Simulation summary

When the (010) surface plane of orthorhombic CuMgVO4 [Cmcm] (on: cation) is calculated with r2SCAN+U, the CO adsorption energy at a metal or metalloid cation site is -0.83 eV, the H2O adsorption energy at a metal or metalloid cation site is -1.05 eV and the CO adsorption energy minus H2O adsorption energy on a metal/metalloid cation is 0.22 eV.